Calculated properties

HSE06 hybrid DFT predicts that Na3Sc3Ag6As4P2 (space group P321) (remark: doubtful: it includes the strain energy of another functional's geometry) has a mixing energy relative to NaScAg2As2 and NaScAg2P2 in the P-62m structure of 0.173 meV atom⁻¹.